First-principles data

formula  symmetry  system  method  remark  result
ordered InTe₀.₂₅Se₀.₃₇₅S₀.₃₇₅  P3m1  Pb-on-In substitution (site 6 of 8), with 12.5% lead  HSE06  -  calculated highest occupied to lowest unoccupied eigenvalue gap 0.133 eV; total spin moment ms of the cell 1 μ_B; largest local magnetic moment (spin contribution) 0.210 μ_B
diamond cubic Si  -  (001) surface, 4.1 Å film with H-terminated surfaces  PET-OMat-S (machine-learned potential)  -  surface energy referenced to the bulk and molecular H₂ 0.373 J m⁻²
HfTi₂  P-6m2  -  PW91  doubtful: it includes the strain energy of another functional's geometry  formation energy from the elements 0.09 eV per atom
NiAgIn₃  P3m1  (11-20) surface, film thickness 9.3 Å  PBEsol  -  vacuum work function 4.32 eV
ordered Hf₀.₅Zr₀.₅GeO₄  I-4  neutral Zr on the Ge site (site 2 of 2), 24-atom simulation cell  PBE  -  average outward displacement of the defect's nearest neighbors 0.169 Å; largest host-atom relaxation distance 0.175 Å
Mg₃Zn₃S₅Se  P3m1  Sb-on-Zn substitution (site 1 of 3), 1 in every 12 substituted  r²SCAN+rVV10  doubtful  total spin moment ms of the cell 1 μ_B
AlRu  R-3m  -  PBEsol  -  ρ0λ along c 5.616 10⁻¹⁶ Ω m²
GeSi₅  Imm2  (100) surface, 5.8 Å film with H-terminated surfaces  LDA  -  electron affinity (EA) 3.58 eV